First-principles data

Ba2SrAs2 [No. 164] | LDA | compression modulus 37 GPa
Al4NAs2P [No. 82] | PET-OMAD-S (machine-learned potential) | compression modulus 94 GPa
ordered IrGa0.5Al0.5 [No. 123] | LDA | compression modulus 263 GPa
NbRh7 [No. 225] | PBEsol | compression modulus 287 GPa
CaMoO4 [I41/amd] | PBEsol | compression modulus 78 GPa [experiment: CaMoO4 (I41/a): bulk modulus 80 GPa]
LuInSe2 [Amm2] | PBEsol | compression modulus 63 GPa
Zr2NbCo6Sn3 [Immm] | PET-OMat-S (machine-learned potential) | compression modulus 150 GPa
Lu6N3S2O [No. 12] | PBEsol | compression modulus 149 GPa
TaInO2 [No. 166] | PBEsol | compression modulus 63 GPa
ordered Sc0.25In0.25Al0.5N [No. 10] | MACE-MPA-0+D3(BJ) (machine-learned potential) | compression modulus 225 GPa
Sc4As3Se [No. 65] | PBEsol | compression modulus 93 GPa
Zr3ScAg4 [No. 107] | MACE-MPA-0 (machine-learned potential) | compression modulus 97 GPa
SrPtZnAl2 [No. 107] | HSE06 | compression modulus 69 GPa
RhZn2In [No. 119] | PBEsol | compression modulus 137 GPa
ordered InGa0.5Al0.5Sb0.5As2.5 [No. 8] | MACE-MPA-0 (machine-learned potential) (remark: doubtful: the cell is unstable against strain in DFT) | compression modulus 49 GPa
BaHfV2O8 [No. 164] | PBEsol | compression modulus 70 GPa